Relaxed structures from a DFT study of an As vacancy near the interface of Al2O3 on In0.5Ga0.5As(110)

They can include metastable forms and reference structures, such as a clean host or a free molecule. Learned potentials proposed many of the starting structures, and made any amorphous part.

A periodic cell (Al120As107Ga60H8In48O180, charge +1), relaxed in HSE06:
523
Lattice="11.849 12.4576 0 -11.849 12.4576 0 0.4713 -0.3127 30.4117" pbc="T T T"
As 1.645 4.115 0.167
As 1.629 8.211 0.209
As -4.488 8.27 0.188
As 7.367 8.257 0.182
As 1.647 16.576 0.167
As 1.631 20.671 0.202
As -10.226 12.41 0.327
As 1.645 12.42 0.307
As -4.026 16.602 0.439
As 7.816 16.604 0.411
Ga 3.097 6.17 0.507
Ga 3.099 18.631 0.498
Ga -2.76 14.375 0.64
Ga 9.08 14.371 0.628
Ga -2.947 6.462 0.662
Ga -2.904 10.041 0.728
Ga 8.951 10.03 0.709
Ga -2.936 18.914 0.659
Ga 2.745 10.277 0.829
As -4.09 12.29 0.841
As 7.755 12.281 0.819
Ga -9.125 10.278 0.86
Ga -9.107 14.528 0.886
Ga 2.751 14.537 0.886
H -3.272 12.309 2.118
H 8.576 12.297 2.094
In 0.221 4.115 2.37
In 0.273 8.206 2.449
In 0.226 16.573 2.373
In 0.276 20.659 2.445
In -5.782 8.197 2.474
In 6.07 8.191 2.469
In -11.685 12.342 2.505
In 0.174 12.346 2.487
In -5.729 16.602 2.499
In 6.125 16.605 2.485
As -1.362 2.016 2.631
As 4.447 6.147 2.599
As -1.409 6.186 2.565
As -7.435 10.238 2.636
As -1.394 10.232 2.648
As 4.419 10.236 2.624
As -1.354 14.475 2.639
As -7.387 14.554 2.634
As 4.471 14.555 2.629
As -1.406 18.642 2.57
As 4.45 18.606 2.589
As -1.4 22.681 2.642
In -6.002 12.379 2.698
In 5.853 12.376 2.688
As 1.69 4.087 4.59
Ga -2.814 6.155 4.635
As -4.217 8.212 4.596
As 1.737 8.19 4.629
As 7.625 8.206 4.603
As -10.128 12.368 4.634
As 1.724 12.37 4.624
As -4.192 16.529 4.628
As 1.693 16.545 4.591
As 7.66 16.531 4.617
Ga -2.817 18.608 4.641
As 1.738 20.644 4.627
Ga 3.124 6.122 4.671
Ga -8.781 10.275 4.715
Ga -2.853 10.284 4.66
Ga 3.068 10.277 4.701
Ga 8.989 10.276 4.653
As -4.251 12.369 4.677
As 7.602 12.368 4.67
Ga -2.846 14.442 4.657
Ga 9.003 14.445 4.653
Ga -8.786 14.478 4.702
Ga 3.066 14.478 4.695
Ga 3.13 18.577 4.664
As -1.486 1.976 6.741
In 0.112 4.055 6.679
As -1.479 6.128 6.723
In -5.796 8.193 6.692
In 0.106 8.207 6.671
In 6.039 8.194 6.696
As -7.385 10.277 6.75
As -1.48 10.293 6.715
As 4.457 10.282 6.745
In 0.118 12.369 6.692
As -1.489 14.433 6.739
In -5.793 16.509 6.715
In 0.11 16.507 6.679
In 6.065 16.507 6.707
As -1.488 18.582 6.736
As 4.464 18.573 6.739
In 0.108 20.65 6.67
As -1.477 22.741 6.709
In 0.115 24.824 6.696
As 4.452 6.117 6.753
In -5.81 12.37 6.78
In 6.036 12.369 6.767
As -7.41 14.445 6.769
As 4.443 14.447 6.761
As 1.678 4.045 8.796
Ga -2.843 6.114 8.797
Ga 3.053 6.123 8.793
As -4.202 8.191 8.776
As 1.682 8.201 8.768
As 7.624 8.19 8.797
Ga -8.772 10.257 8.797
Ga -2.851 10.281 8.777
Ga 3.053 10.274 8.782
Ga 8.981 10.269 8.751
As -10.142 12.34 8.779
As 1.686 12.354 8.794
As 7.634 12.354 8.841
Ga -8.795 14.435 8.833
Ga -2.849 14.426 8.827
Ga 3.057 14.428 8.823
Ga 9.006 14.427 8.832
As -4.23 16.492 8.824
As 1.675 16.496 8.794
As 7.634 16.495 8.815
Ga -2.86 18.566 8.811
Ga 3.067 18.559 8.778
As 1.7 20.642 8.754
As -4.22 12.358 8.851
In 0.083 8.2 10.842
As -7.363 10.251 10.83
As -1.518 10.28 10.85
As 4.437 10.269 10.839
As 4.447 18.561 10.832
In 0.132 20.603 10.843
As -1.456 22.713 10.81
As -1.497 1.944 10.94
In 0.1 4.02 10.892
As -1.491 6.1 10.884
As 4.431 6.099 10.858
In -5.795 8.163 10.851
In 6.01 8.185 10.862
In 6.019 12.348 10.901
In -5.833 12.367 10.918
In 0.088 12.356 10.873
In 11.996 12.362 10.868
As -7.457 14.409 10.935
As -1.529 14.423 10.937
As 4.424 14.42 10.914
In -5.839 16.47 10.899
In 0.085 16.482 10.887
In 6.04 16.475 10.899
As -1.518 18.561 10.907
Ga 8.756 10.233 12.608
Ga -2.887 6.064 12.94
Ga 3.055 6.099 12.904
As 1.703 8.181 12.893
Ga -8.698 10.235 12.886
Ga -2.969 10.295 12.86
Ga 3.084 10.258 12.897
As 1.709 12.332 12.94
Ga 3.08 18.569 12.879
As 1.705 20.667 12.921
As 1.707 4.005 12.974
As -4.246 8.147 12.959
As 7.559 8.144 13.03
As -10.119 12.261 12.951
Ga -8.801 14.378 13.043
Ga -2.924 14.418 13.024
Ga 3.061 14.422 12.996
As 7.598 16.445 13.024
As -4.335 16.481 13.05
As 1.707 16.513 12.951
Ga -2.914 18.518 12.974
As 7.585 12.333 13.052
As -4.333 12.372 13.055
Ga 9.014 14.377 13.058
In -0.177 24.115 14.676
As -1.573 10.25 14.833
In -0.139 21.105 14.782
In -0.004 8.181 14.87
In -0.034 12.356 14.888
As -1.28 1.641 15.033
In 0.112 3.9 15.036
As -1.478 5.998 14.973
As 4.281 6.071 15.041
As -7.316 10.258 14.992
As 4.433 10.283 14.971
As -1.437 14.535 15.023
In 0.115 16.641 15.023
As 4.367 18.566 14.979
As -1.494 18.774 14.978
In -5.815 8.126 15.066
In 5.888 8.138 15.103
As 4.418 14.437 15.11
In 6.007 16.488 15.14
In 6.066 12.356 15.237
As -7.502 14.356 15.21
In -5.931 16.466 15.187
In -5.676 12.37 15.367
Ga 2.528 18.807 16.628
Ga -9.003 9.886 16.719
Ga 2.538 6.429 16.788
Ga 2.788 10.131 16.79
As -10.235 12.09 16.841
Ga -2.877 10.261 16.916
As 1.606 12.342 16.923
Ga -2.872 5.949 17.018
Ga 2.776 14.499 16.97
As 7.958 16.17 16.961
As -4.007 16.283 17.023
Ga -2.866 18.464 17.036
As 1.064 20.73 17.011
As 1.118 8.342 17.134
Ga -9.163 14.453 17.07
As -4.233 8.042 17.182
As 7.439 7.954 17.244
Ga 9.583 13.942 17.313
As 1.424 16.679 17.294
As 1.32 4.147 17.367
As -4.029 12.409 17.43
As 7.61 12.465 17.369
Ga -2.236 14.201 17.377
Ga 8.469 10.219 17.499
H 3.656 10.002 18.119
H -8.312 9.478 18.181
O 3.501 19.152 18.235
O -1.537 22.369 18.166
Al -0.289 23.632 18.247
O -1.463 10.068 18.281
H 7.221 16.22 18.287
H -4.819 16.536 18.286
O 3.489 6.684 18.383
O -1.1 15.373 18.485
O 10.68 12.643 18.59
O -8.468 13.882 18.846
O 3.396 14.017 18.828
O -1.93 5.428 18.889
O -1.966 18.074 18.887
O -1.33 2.603 18.95
O -1.345 13.03 18.976
Al -0.655 4.219 19.084
O 4.989 16.606 19.068
Al -0.574 16.986 19.144
Al -0.825 11.43 19.198
Al -9.62 12.483 19.252
Al 2.119 12.724 19.266
O -7.221 16.716 19.254
Al 3.828 17.86 19.36
Al 3.893 20.471 19.36
Al 3.89 7.956 19.532
O 8.047 9.987 19.495
Al -4.738 8.501 19.619
O -6.551 9.114 19.568
O 5.228 9.124 19.599
O 0.84 23.506 19.602
Al 3.284 5.432 19.687
Al 7.047 8.499 19.684
Al -2.03 9.178 19.728
O -3.737 9.932 19.697
Al -0.598 1.267 19.838
O -2.989 7.719 19.818
O 0.827 11.331 19.766
Al -1.997 21.677 19.766
Al 4.028 15.241 19.929
Al -0.677 14.367 19.964
Al -7.941 15.192 19.966
O -3.064 20.273 19.983
O 6.307 11.614 20.094
O -5.55 11.663 20.054
O 1.159 1.152 20.249
O -8.582 11.227 20.19
O 3.266 11.469 20.238
O 1.121 13.944 20.24
O -5.962 14.861 20.24
O 2.803 16.655 20.183
O 2.488 3.852 20.302
Al -2.84 6.094 20.261
O 2.412 8.65 20.313
Al -5.803 16.618 20.303
Al 6.25 16.552 20.321
Al -2.943 18.595 20.284
O 2.32 20.804 20.303
O 1.587 6.084 20.381
Al -6.9 10.647 20.372
Al 4.88 10.698 20.376
O 5.968 14.826 20.355
O 0.66 18.184 20.364
O 4.61 19.114 20.356
O -4.495 5.459 20.494
O -4.625 17.966 20.488
Al 1.918 22.52 20.511
O 4.389 6.633 20.604
Al 1.96 10.316 20.573
O -0.49 21.056 20.643
O -0.474 8.624 20.665
O -1.721 10.825 20.747
Al -3.753 11.288 20.744
Al 6.378 13.205 20.73
Al -5.516 13.267 20.696
Al 8.161 11.207 20.777
O -0.917 16.124 20.762
O -0.375 4.269 20.886
Al 1.01 7.62 20.938
O 9.932 10.661 20.889
Al 0.81 19.873 20.869
O 8.123 13.034 21.027
O -3.782 13.087 21.059
O -5.062 8.002 21.388
O 6.657 8.015 21.43
Al 1.657 17.126 21.445
Al 1.411 4.611 21.506
Al -5.913 6.412 21.527
Al 5.832 6.393 21.61
O 10.735 13.619 21.574
O 3.573 14.663 21.601
Al 1.89 1.813 21.747
O -1.172 13.696 21.657
O -8.256 14.559 21.662
Al 1.884 14.309 21.777
O 5.411 17.046 21.82
O -2.068 6.053 21.91
O -6.488 17.011 21.903
O -2.066 18.446 21.875
Al -0.631 10.025 21.968
Al -0.658 22.46 21.961
O -6.806 10.244 22.119
O 4.947 10.287 22.146
O -6.492 12.948 22.081
O 5.331 12.965 22.075
O 1.221 22.479 22.127
O 1.226 10.034 22.161
Al -2.825 13.929 22.219
Al 9.089 13.92 22.155
Al -1.52 4.373 22.257
Al -1.655 16.725 22.252
O 7.688 10.531 22.393
O -4.056 10.566 22.383
Al -5.325 9.302 22.547
O 1.172 15.724 22.498
O 8.905 15.675 22.511
O 1.103 3.101 22.591
Al 6.396 9.311 22.586
O -3.091 15.651 22.619
O 2.622 17.973 22.649
O 0.583 7.126 22.684
O 0.57 19.553 22.674
O 2.495 5.331 22.816
O -10.371 12.963 22.943
O 1.427 13.015 22.917
Al 4.846 14.522 22.925
Al -0.303 0.459 23.025
Al -1.193 7.24 23.008
Al -0.366 12.941 23.033
Al -7.001 14.479 23.002
Al -1.213 19.653 22.998
O 5.177 19.122 23.09
O 5.149 6.603 23.208
O -1.4 8.961 23.169
Al -7.031 11.677 23.234
O -1.371 21.379 23.195
Al 4.235 5.04 23.325
O -0.78 11.307 23.298
O 11.074 11.299 23.288
Al 4.785 11.727 23.264
Al 4.31 17.558 23.258
O 8.951 12.967 23.641
O -0.64 4.491 23.742
Al 1.98 9.715 23.73
O -2.888 12.956 23.697
O -0.695 16.898 23.702
Al 1.99 22.187 23.694
O 2.878 8.215 23.837
O 6.522 14.57 23.812
O 2.895 20.692 23.797
Al 1.952 6.628 23.932
Al 7.977 11.448 23.919
Al -3.862 11.45 23.95
O -5.376 14.482 23.915
Al 1.97 19.131 23.879
O 4.3 15.947 23.985
Al 7.721 15.867 24.026
O -8.599 10.934 24.117
O 3.174 11.002 24.131
O -7.717 13.221 24.141
O 4.089 13.294 24.082
Al -4.223 15.805 24.123
O -7.558 15.9 24.065
O -5.673 8.758 24.16
O 6.097 8.773 24.206
O -5.558 11.731 24.211
O 6.29 11.821 24.22
O -0.657 1.6 24.309
Al 0.508 3.018 24.319
O -0.651 14.076 24.339
Al 0.49 15.5 24.271
Al 4.5 7.661 24.438
Al 4.539 20.159 24.354
Al 2.364 13.03 24.451
Al -9.457 13.054 24.474
O -1.676 6.795 24.638
Al -1.109 10.102 24.597
O 7.057 17.314 24.57
O -1.715 19.203 24.616
Al -1.095 22.552 24.586
O -4.856 17.267 24.66
O 3.603 18.529 24.846
O 3.562 6.064 24.935
O 0.709 9.737 24.919
O -2.955 10.337 24.95
O 8.897 10.365 24.937
O 2.077 14.721 24.916
O 0.734 22.211 24.898
O 2.089 2.249 25.006
Al 6.174 13.342 25.173
Al -2.313 13.788 25.219
Al 9.546 13.787 25.181
Al -0.594 17.836 25.247
Al -0.578 5.398 25.289
Al -5.812 13.185 25.27
O 8.891 15.441 25.291
O 0.916 6.459 25.425
O -2.996 15.42 25.355
O 0.926 18.899 25.364
Al 3.711 15.271 25.503
Al -8.139 15.287 25.603
O 0.269 16.34 25.83
O 0.257 3.874 25.871
Al -5.277 8.538 25.88
Al 6.544 8.524 25.914
O 7.812 13.041 25.913
Al -8.5 11.045 25.953
Al 3.29 11.047 25.983
O -9.76 12.281 26.027
O 2.053 12.31 26.029
O -4.099 12.973 25.954
O -4.293 7.057 26.066
O -7.013 8.204 26.079
O -4.314 19.501 26.082
Al -2.565 19.511 26.149
Al -2.546 7.085 26.158
O 4.823 8.164 26.155
Al 6.903 17.806 26.22
O 4.899 11.339 26.31
O -6.907 11.488 26.314
O -6.826 14.281 26.346
O 5.061 14.286 26.259
Al -4.981 17.796 26.29
O -1.064 10.348 26.377
O -1.051 22.781 26.364
Al 3.802 18.094 26.571
Al 3.787 5.651 26.66
O 3.019 16.467 26.678
O -1.623 18.137 26.748
O 3.004 4.023 26.762
O -1.638 5.69 26.763
O 2.509 9.726 26.844
Al 0.655 9.972 26.783
Al -2.851 10.136 26.778
Al 9.005 10.12 26.761
O 10.14 13.935 26.831
O 2.546 22.189 26.809
Al 0.684 22.432 26.754
O -4.692 9.849 26.9
O 7.165 9.832 26.914
O -1.728 13.908 26.868
O 5.4 17.899 26.96
O 5.381 5.438 27.062
Al 9.03 15.542 27.11
Al 1.212 19.303 27.116
Al 1.2 6.86 27.173
Al -2.845 15.54 27.155
Al 1.352 16.155 27.214
Al 1.335 3.701 27.266
O -2.389 8.413 27.297
O -2.376 20.851 27.27
O 7.755 16.782 27.424
O 2.933 19.437 27.395
O 2.913 6.996 27.474
Al 3.752 8.601 27.537
O -4.103 16.79 27.49
Al 3.767 21.042 27.479
O 0.304 8.311 27.606
O 0.333 20.759 27.571
Al 5.764 10.727 27.682
Al -6.073 10.751 27.679
Al -3.913 12.827 27.717
Al 7.951 12.832 27.684
O 0.963 2.002 27.823
Al -10.068 12.81 27.788
Al 1.774 12.822 27.797
O 0.964 14.476 27.808
O 9.101 11.504 27.935
O 0.778 17.753 27.924
O 0.52 23.949 27.938
O 0.755 5.304 27.963
O -2.759 11.5 27.975
O 0.51 11.502 27.957
Al 4.987 13.684 28.013
Al -6.877 13.678 28.087
Al -0.747 1.887 28.227
O 6.309 12.358 28.214
O 3.413 13.052 28.208
Al -0.742 14.349 28.236
O 8.09 14.476 28.235
O -1.428 3.539 28.305
Al -0.981 5.241 28.348
O -5.545 12.352 28.29
O -8.45 13.036 28.274
O -3.778 14.471 28.27
O -1.425 15.998 28.309
Al -0.957 17.695 28.331
O -7.073 9.575 28.455
O 4.774 9.574 28.523
Al -1.182 8.284 28.633
Al -1.158 20.732 28.599
Al -1.113 11.514 28.781
Al 10.742 11.503 28.756
Al -4.881 15.79 28.849
Al 6.984 15.795 28.797
O 5.466 15.047 28.94
O -6.393 15.034 29.024
O -1.313 19.084 29.337
O -1.336 6.63 29.356
O -1.261 9.847 29.497
O -1.14 13.204 29.498
O 10.699 13.189 29.476
O -1.261 22.293 29.468
H 4.648 5.863 29.774
H 4.643 18.323 29.756
